Within r²SCAN, Ca2MgPtAl3Ge2 in Amm2 is found to have a heat of formation of -0.7 eV atom⁻¹.
Within r²SCAN, orthorhombic intermetallic La2PdAu in #26 is found to have a wavelength at the reflectance minimum of 400 nm and a reflectance at the dip minimum of 39 %.
Within r²SCAN, monoclinic Ba2TiOF6 in #9 is found to have a hole eff. mass (c direction) of 0.66 m₀.
Within r²SCAN, orthorhombic intermetallic NbMoIrPt in #47 is found to have a real permittivity ε′ at 633 nm of 3.8 and an Im(ε) at 633 nm of 35.
Within r²SCAN, tetragonal intermetallic HfPt12Sn3 in #123 is found to have an absorptive part of the interband relative permittivity at 0.5 eV of 16, an absorptive part of the interband relative permittivity at 0.75 eV of 19, an absorptive part of the interband relative permittivity at 1 eV of 23, an absorptive part of the interband relative permittivity at 1.25 eV of 31, an absorptive part of the interband relative permittivity at 1.5 eV of 30 and an absorptive part of the interband relative permittivity at 2 eV of 39.
Within r2SCAN shifted to the HSE06 gap, LiAgIn2S4 in I-42m is found to have a zero-frequency electronic refractive index of 2.29, an electronic contribution to the dielectric constant of 5.26, a RI at 589 nm of 2.50, a long-wavelength Δn of 0.036, a birefringence value (Δn) at λ = 589 nm of 0.006 and an energy at which direct absorption first reaches 1 per micrometre of 2.18 eV.
C24H46Cl2P2Pd in P-1 was studied in r2SCAN+rVV10, where its C45 equals -1.8 GPa, its C46 equals 2.0 GPa and its C56 equals -1.7 GPa.
tetragonal intermetallic TiRhPtAu in #119 was studied in r²SCAN, where its Drude plasma frequency equals 4.53 eV, its rms band velocity at the Fermi level equals 4.88 ×10⁵ m/s, its figure of merit ρ0λ equals 13.3 ×10⁻¹⁶ Ω m², its plasma frequency along the direction where it is lowest equals 4.08 eV, its largest principal value of ωp equals 5.32 eV and its ρ0λ along the best axis equals 9.46 ×10⁻¹⁶ Ω m².
Within r²SCAN, YRhGa4 in Pmma is found to have an atomic volume of 18 Å^3/atom.
The Mössbauer hyperfine parameters of 193Ir in monoclinic intermetallic La7Ir5 in #12 was studied in r²SCAN, where its mean IS (vs. metallic Ir) equals 3.19 mm/s.
Within r²SCAN, La2Pd2Cu in C2/m is found to have a reflectivity at 450 nm of 45 %, a reflectivity at 550 nm of 46 %, a reflectivity at 633 nm of 50 % and a reflectivity at 650 nm of 52 %.
trigonal rubidium sodium magnesium fluoride (Rb3Na2MgF9) in #164 was studied in r²SCAN, where its theoretical Eg (insulating spin channel) equals 8.33 eV.
Within r²SCAN, orthorhombic intermetallic TbAuAl in #62 is found to have an atomic volume of 21 Å^3/atom.
chi-phase Mo5Re24 was studied in r²SCAN, where its atomic volume equals 15 Å^3/atom.
monoclinic lanthanum gadolinium chromium oxide (LaGd3Cr4O12) in #6 was studied in r2SCAN+U, where its nearest-neighbour bond length d(Cr–O) equals 1.97 angstrom, its nearest-neighbour bond length d(Gd–O) equals 2.29 angstrom and its nearest-neighbour bond length d(La–O) equals 2.38 angstrom.
Within r²SCAN, BaCd(SeO4)2 in R-3 is found to have an electronic band gap at the r2SCAN level without SOC of 3.90 eV.